DFT results

Si2N2O in Cmc2_1, +1.2% uniaxial strain parallel to [100] by DFT-LDA -> mean electron effective mass 0.48 m_e
Li2CdSiS4 in I-4 by MACE-MPA-0 (machine-learned potential) (remark: without LO-TO splitting) -> highest zone-center phonon frequency 470 cm-1
Pb2TiHfO6 in Amm2, at 3 GPa by DFT (PBE) -> calculated band gap 2.29 eV
ordered Sc0.5Al0.5N in Cm by DFT (PBEsol) -> mean electron effective mass 0.96 m_e
β-GaSe in P63/mmc by PBE+D3(BJ) -> lattice constant a 3.767 Å, lattice constant c 15.90 Å, density 5.054 g/cm³, mean distance to the nearest neighbour 2.458 Å, shortest distance from Ga to its first shell of neighbours 2.442 Å, longest distance from Ga to its first shell of neighbours 2.474 Å; vs experimental value: a = 3.755 Å (β (GaS type), β assignment uncertain), density = 5.03 g/cm³ (hexagonal)
rutile GeO2 in P42/mnm, +0.75% uniaxial strain along [110] by PET-OMat-S (machine-learned potential) -> lowest optical phonon at the zone centre (negative if imaginary) 99.48 cm⁻¹
Li2TaNbO6 in R-3 by DFT-LDA (remark: doubtful: it includes the strain energy of another functional's geometry) -> formation energy -2.99 eV/atom
MoFe2Al in I4/mmm, (001) biaxial strain, ε = -3% by DFT (PBE) -> volume 12.3 Å³/atom
SrCaMn2Bi4 in P4mm by LAK (remark: not the ground state; doubtful) -> density of states within about 0.2 eV of the Fermi level 0.484 states/eV per atom
MgTi4O8 in R-3m by MACE-MPA-0 (machine-learned potential) -> volume 11.6 Å³/atom
SrCdS2O8 in Amm2 by DFT-LDA -> mean electron effective mass 0.53 m_e
AlOCl in Pmmn, +2% uniaxial strain parallel to [100] by PBE+D3(BJ) -> energy relative to the unstrained cell 3.092 meV/atom, uniaxial stress, positive in tension 3.381 GPa